First-principles data

With PET-OMAD-S (machine-learned potential), we obtain for BaYCuSe3 (P21/m) a cell volume per atom of 26.1 A^3/atom.

Calculations on the (001) face of AgAl3 (Pmmn) (11.1 Å film) with DFT (r2SCAN) (remark: doubtful) yield a work function φ of 4.09 eV.

With DFT (r2SCAN), we obtain for the neutral Ru(Ti) defect in Ti2Ru3IrAl2 (P4/mmm) (32-atom cell) a N(E) within ~0.4 eV of EF of 0.355 states/eV per atom.

Calculations on TiNbCo5Al (P4/mmm) with DFT (r2SCAN) yield a N(E) within ~0.4 eV of EF of 0.440 states/eV per atom, a spin polarization P close to the Fermi level of -10.69 % and a maximum spin magnetic moment on a single atom of 1.276 μ_B.